Crystal  Space group  Case  Method  Remark  Result
ordered ZrCuGe0.5Si0.5Sb  P-4m2  -  HISS  -  average DOS within approximately ±0.4 eV of the Fermi level 0.153 states/eV per atom
Hg4Ni  Im-3m  neutral nickel vacancy (VNi), 25-atom cell  r²SCAN  -  average DOS within approximately ±0.4 eV of the Fermi level 0.365 states/eV per atom
Fe3RuTa2  P6_3/mmc  -  HSE12  -  average DOS within approximately ±0.4 eV of the Fermi level 0.439 states/eV per atom; DOS spin polarization near E_F 35.93 %; largest single-site spin moment (m_max) 3.285 Bohr magnetons
ZrIr2In  P4/mmm  Hf substituting for Zr, 1 in 8  r²SCAN  -  average DOS within approximately ±0.4 eV of the Fermi level 0.335 states/eV per atom
Ir3Nb  Pm-3m  niobium-site aluminum (AlNb), 1 in 8  r²SCAN  -  average DOS within approximately ±0.4 eV of the Fermi level 0.442 states/eV per atom
Al3CaGe  P1  germanium-site arsenic (AsGe), 20% As  PBEsol  -  average DOS within approximately ±0.4 eV of the Fermi level 0.417 states/eV per atom
CrPd6Zn  Pmmm  palladium-site nickel (NiPd) (next to 2 Cr, 8 Pd and 2 Zn), 1 in 24  BEEF-vdW  -  average DOS within approximately ±0.4 eV of the Fermi level 0.971 states/eV per atom; DOS spin polarization near E_F -3.35 %; largest single-site spin moment (m_max) 2.958 Bohr magnetons
Bi2NbSi2Zr  P4mm  -  r²SCAN  -  average DOS within approximately ±0.4 eV of the Fermi level 0.353 states/eV per atom
Au8Hf5Sc  Amm2  -  HSE06  doubtful: the average over energy may be far from the value at the Fermi level itself, and can even change the other way  average DOS within approximately ±0.4 eV of the Fermi level 0.413 states/eV per atom
Pd9Te17N  R3m  -  TPSS  -  average DOS within approximately ±0.4 eV of the Fermi level 0.495 states/eV per atom
In5Ti2  P4/mbm  titanium-site zirconium (ZrTi), 25% Zr  r²SCAN  -  average DOS within approximately ±0.4 eV of the Fermi level 0.604 states/eV per atom
Zr3Ir4  R-3  -  LDA  -  average DOS within approximately ±0.4 eV of the Fermi level 0.597 states/eV per atom